[PBE0-D3(BJ)/SMD//B3LYP-D4] reaction H2O2 + GeCl2(OH)(OGeH3) → GeCl2(OH)(OOH) + GeH3(OH) in aqueous solution, un-ionized molecules at 1 M in pure water, without explicit solvation (remark: checked against only a few measurements): reaction Gibbs energy Δ_rG at 25 °C = 26.4 kJ mol⁻¹
[DFT-r2SCAN] amorphous oxide of In and Zn in the atomic ratio 1:2, H atom (of a hydroxyl; nearest O at 1.007 and 1.55 Å; its O has Zn at 1.90 Å (which has 4 O), Zn at 2.05 Å (4 O)) at interstitial H (charge -1; as a hydroxyl; nearest metals Zn at 2.3 Å, Zn at 2.4 Å, Zn at 2.5 Å, In at 2.8 Å and Zn at 3.0 Å) (remark: such values missed their lab check, which had only other elements; a learned potential made the glass; metals trap two of the electrons, and in HSE06 such forms are almost never as stable as charge +1): ²H quadrupole coupling constant C_Q = 0.174 MHz, electric field gradient asymmetry parameter = 0.09
[ωB97X-D3(BJ)] gaseous AlMe(acac)⁺, singlet, cation of: (acetylacetonato)(methyl)aluminium: central atom–ligand distance d(Al–C) = 1.901 Å, central atom–ligand distance d(Al–O) = 1.747 Å, angle between the Al–C and Al–O bonds = 130 deg, O-Al-O bond angle = 100 deg
[RPBE] Mg_Al at the Σ5 (210)[001] STGB in L1₂ Al3Sc, solute coverage of one atom per 1.12 nm² (remark: not checked against measurements): E_seg,min (from a substitutional site in bulk Al3Sc, negative if bound) = -0.16 eV
[r²SCAN+rVV10] one nickel atom on an unsupported 1T-phase TiS2 monolayer with one sulfur vacancy on the upper side (remark: this method missed its lab check): binding energy at the most stable site, relative to the free atom (positive = bound) = 4.67 eV, energy at the penetration transition state, referenced to the free atom = -2.84 eV, energy at the most stable site relative to bulk Ni = 0.17 eV, E_f of the penetration transition state (μ_Ni = bulk Ni) = 2.01 eV, energy of the lowest-energy site referenced to the adatom on the pristine sheet = -0.05 eV, energy of the penetration transition state referenced to the adatom on the pristine sheet = 1.79 eV
[r²SCAN-D4//ωB97X-D3(BJ)] the gas-phase dissociative ionization e⁻ + SnMe3(OSiH3) → SnMe3 + SiH3O⁺ (rearranged) + 2 e⁻ (remark: not checked against measurements): 0 K thermochemical limit for the reaction = 10.56 eV
[ωB97X-D3(BJ)] gas-phase reaction WF6 + cyclo[OSiH2OSiH2] → W(OSiH2OSiH2F)F5, second reactant: a molecular model of a siloxane ring of two Si; surface modeled: silica: W···F distance for the cleaved bond in the product = 5.88 Å, residual W···F Mayer bond order in the product after cleavage of that bond = 0.00, r_W–O (new bond, product geometry) = 1.83 Å, Mayer bond order of the new W-O bond in the product = 1.25, r_Si–F (new bond, product geometry) = 1.60 Å, Mayer bond order of the new Si-F bond in the product = 1.11
[ωB97X-D3(BJ)] reactant complex of the gas-phase oxygen transfer RhCl(PF3) + N2O → RhOCl(PF3) + N2, triplet multiplicity: N-O bond length (bond that breaks during the reaction) = 1.17 Å, N-O MBO (bond broken on reaction) = 1.81, d(Rh–O) for the bond formed by the reaction = 4.35 Å, Mayer bond order for the rhodium–oxygen bond established in the course of the reaction = 0.00
[rev-vdW-DF2] CH3CH(CH3)NCHCH(a) → CH3C(CH3)NCHCH(a) + H(a) on the Si-terminated (111) face of NiSi2 (remark: not checked against measurements): ΔE_r (each adsorbed species calculated separately) = 0.77 eV
[CCSD(T)//PBE0-D3(BJ)] gas-phase reaction Si(NMe2)3(OiPr) → SiH(NMe2)3 + Me2CO (remark: not checked against measurements): 298 K reaction enthalpy = 174.7 kJ mol⁻¹
[DFT-r2SCAN] In-Ga-Zn oxide (amorphous, 2:1:1 metal atomic ratio), O atom (bonded to 3 In; 3.63 Å from the defect) at interstitial H (charge +1; as a hydroxyl; nearest metals Zn at 2.3 Å, Zn at 2.3 Å, In at 2.6 Å, Ga at 2.8 Å and In at 3.0 Å) (remark: not checked against measurements; a learned potential made the glass; without the cell's charged background, about 0.2 eV higher per unit of positive charge; with the core hole its sign may differ): initial-state O 1s core-level shift (CLS) from the mean O binding energy in the defect-free film = 0.32 eV, initial-state O 1s core-level binding energy shift relative to the same atom in the defect-free structure = -0.05 eV
[RPBE//r²SCAN+rVV10] bare Ru(0001), (cyclopentadienyl)trimethoxohafnium adsorbed, 1.01 nm² cell (remark: not checked against measurements): energy change on adsorption of the intact molecule (negative if bound) = 0.37 eV
[DFT-r2SCAN] a-InGaZnO4, O atom (bonded to 1 In, 1 Ga and 1 Zn; 2.82 Å from the defect) at an O vacancy (charge +2; the missing O was bonded to 2 In and 1 Ga; nearest metals In at 2.3 Å, In at 2.5 Å, Ga at 3.0 Å, In at 3.2 Å and Ga at 3.4 Å) (remark: such values missed their lab check; a learned potential made the glass): NQCC C_Q for ¹⁷O = 5.31 MHz, electric field gradient asymmetry parameter = 0.36
[rev-vdW-DF2] SiI4 on the bare TiN(100) surface, not dissociated, surface concentration 0.86E14 cm-2 (remark: the same calculation in r2SCAN+rVV10 missed its lab check; partly dissociated, with a bond stretched by over 18%; at best metastable, as a reacted form is lower in r2SCAN+rVV10): ΔE_ads (negative means binding) = -3.17 eV
[DFT-HSE06] Ti on W's site beside O on Se's site in free-standing monolayer 2H-WSe2 (remark: the spin is unsure; such sites, shapes and spins missed their lab check): total spin magnetisation (q = +1) = 1 μB
[rev-vdW-DF2] Al–F scission in adsorbed Al(N(CH3)2)2F yielding surface-bound Al(N(CH3)2)2 and F fragments on Al/Co-terminated CoAl(110) (remark: this method puts whole depositions too far uphill): ΔE_r (each adsorbed species calculated separately) = 0.89 eV